{"compound": "Ta4Te5S3", "space_group": "Pm", "method": "rev-vdW-DF2", "remark": "doubtful: the reference from which the result counts may be unsound", "energy relative to the composition-weighted average of TaS2 and TaTe2 in their R3m forms [meV per atom]": 5.039}